First-principles data

Crystal  Symmetry  Case  Functional  Remark  Result
La2FeCo3As2N2  Cm  -  PBEsol+DMFT  -  largest lasting moment of a d shell in the paramagnet 0.970 μB; largest instantaneous moment of a d shell 2.024 μB; mass enhancement of the quasiparticles 1.745
ordered GaTe0.5S0.5  P-3m1, trigonal  sheet, thickness 1 layer  r2SCAN+D3(BJ)  -  calculated band gap 1.35 eV
K3CrO8  I-42m  neutral K vacancy (8-fold site), 24-atom cell  SCAN  doubtful: the moment doesn't fit the electron count, so bands are partly filled on this k-mesh  net spin moment of the cell 2.809 μB; largest spin moment on one atom 1.229 μB
Ba3Se2Po  P-3m1, trigonal  (11-20) face, 9.5 Å thick film  HSE06 hybrid DFT  -  surface energy 0.53 J/m²